the Ir2Rh(101) surface (I4/mmm, #139) (10.5 Å thin film) was studied in WC, where its DOS near EF (about ±0.2 eV) equals 1.231 states/eV per atom.
Within HSE06, the NaCrF6(001) surface (Fm-3m, #225) (12.2 Å thin film) (remark: doubtful) is found to have an electron affinity χ of 7.76 eV.
Al12Si (Im-3, #204) was studied in PBEsol, where its formation energy equals 0.09 eV atom⁻¹.
YAu2GaAl (P4/nmm, #129) was studied in AM05, where its DOS near EF (about ±0.4 eV) equals 0.449 states/eV per atom.
Ca9In3N2 (P-3m1, #164) was studied in r2SCAN+rVV10, where its DOS near EF (about ±0.4 eV) equals 0.694 states/eV per atom.
Ti_La in hexagonal La2O3 (P-3m1, #164) (substituted fraction x = 1/18) was studied in BLYP, where its substitution energy equals 2.04 eV.
A neutral Cr vacancy in Ta4WCr (P4/mmm) (24-atom cell, from the pure elements) was studied in r2SCAN+rVV10, where its defect formation enthalpy ΔHf equals 2.31 eV.
A neutral Ta-on-Hf antisite in Hf2Ta2C3 (P-1) (35-atom cell, from the pure elements) was studied in MACE-MPA-0 (machine-learned potential), where its defect formation enthalpy ΔHf equals 0.67 eV.
Au2Ag3 (C2/m, #12) was studied in PBEsol, where its DOS near EF (about ±0.4 eV) equals 0.256 states/eV per atom.
Within HSE06+D3(BJ), V_Sb⁰ (site 5 of 5) in BiSb5Se2Te7 (P3m1, #156) (45-atom supercell, referenced to the pure elements) (remark: doubtful: it includes the strain energy of another functional's geometry) is found to have a defect formation enthalpy ΔHf of 2.27 eV.
Within r2SCAN, SrHf14Si9 (Cm, #8) (short dopant–dopant distance) (remark: doubtful) is found to have an E_int of the pair (< 0 for attraction) of -0.479 eV.
Within r2SCAN+rVV10, Li_Ga (3-fold site) in FeGa3 (P42/mnm, #136) (substituted fraction x = 1/24) (remark: doubtful) is found to have a calculated maximum bandgap in the neighbourhood of the Fermi energy of 0.352 eV and a calculated gap between the highest occupied and lowest unoccupied levels of 0.352 eV.